- Mg4In (space group P21/m): DFT-r2SCAN ΔE_f -0.1 eV atom⁻¹
- Nb2Cu (space group Fmmm): DFT-r2SCAN ΔE_f 0.0 eV atom⁻¹
- rhombohedral HfNaSb2 (space group R-3m): r²SCAN+rVV10 ΔE_f -0.5 eV atom⁻¹
- monoclinic Rb2TeSe4 (space group C2/m): r²SCAN+rVV10 ΔE_f -0.7 eV atom⁻¹
- dolomite-type SrSnB2O6: DFT-HSE06 ΔE_f -2.5 eV atom⁻¹
- tetragonal Zn16HgMg15S32 (space group I-4m2): r²SCANh ΔE_f -1.3 eV atom⁻¹
- tetragonal V8NbY7O32 (space group I-4): DFT-r2SCAN ΔE_f -3.2 eV atom⁻¹
- ErPtCu4 (space group R3m): DFT-r2SCAN ΔE_f -0.4 eV atom⁻¹
- wurtzstannite HgCu2GeS4: DFT-r2SCAN ΔE_f -0.4 eV atom⁻¹
- cubic ZrSr6O8 (space group Fm-3m): r²SCAN0 ΔE_f -3.2 eV atom⁻¹
- rhombohedral Ti12Hf4CaBa15O48 (space group R3m): DFT-HSE06 ΔE_f -3.3 eV atom⁻¹
- InGa3O6 (space group P-1): DFT-r2SCAN ΔE_f -2.0 eV atom⁻¹
- orthorhombic Ca2GeO4 (space group Pbam): DFT-HSE06 ΔE_f -2.5 eV atom⁻¹
- ThGeO4 (space group I41/a): r²SCAN+rVV10 ΔE_f -3.1 eV atom⁻¹
- SmPt2Cu3 (space group P6/mmm): DFT-r2SCAN ΔE_f -0.6 eV atom⁻¹
- orthorhombic HgCo2Y6 (space group Immm): DFT-r2SCAN ΔE_f -0.2 eV atom⁻¹
- Y4Bi8Ta3SbO28 (space group P2/m): r²SCANh ΔE_f -2.3 eV atom⁻¹
- hexagonal GaCo3GdB (space group P6/mmm): DFT-r2SCAN ΔE_f -0.4 eV atom⁻¹
- CdAlSbTe (space group R3m): r²SCANh ΔE_f -0.4 eV atom⁻¹
- hexagonal InPt2Dy (space group P63/mmc): DFT-PBEsol ΔE_f -1.0 eV atom⁻¹
- trigonal Mg3SeS2 (space group P-3m1): HSEsol ΔE_f -1.6 eV atom⁻¹
- cubic Nb3Sb2Te5 (space group Pm-3m), NM calculation: r²SCAN+rVV10 ΔE_f -0.5 eV atom⁻¹
- Mg2HgZnSe4 (space group I-42m): DFT-r2SCAN ΔE_f -1.0 eV atom⁻¹
- rhombohedral SrC2O2N2 (space group R3c): DFT-r2SCAN ΔE_f -1.4 eV atom⁻¹
- PdGa5 (space group I4/mcm): DFT-r2SCAN ΔE_f -0.2 eV atom⁻¹
- monoclinic In5Y3S12 (space group P21/m): r²SCAN+rVV10 ΔE_f -1.4 eV atom⁻¹
- tetragonal GaCs2F5 (space group P4/mmm): r²SCAN+rVV10 ΔE_f -3.1 eV atom⁻¹
- monoclinic ZrMg2 (space group C2/m): DFT-r2SCAN ΔE_f 0.0 eV atom⁻¹
- cubic BeRu2W (space group Fm-3m): DFT-r2SCAN ΔE_f -0.2 eV atom⁻¹
- orthorhombic Ti2CaSrO6 (space group Amm2): DFT-HSE06 ΔE_f -3.3 eV atom⁻¹
- cubic Rh7Tb4As6 (space group Im-3m): DFT-r2SCAN ΔE_f -1.1 eV atom⁻¹
- rhombohedral Rh3La2Ge (space group R-3m): DFT-r2SCAN ΔE_f -0.9 eV atom⁻¹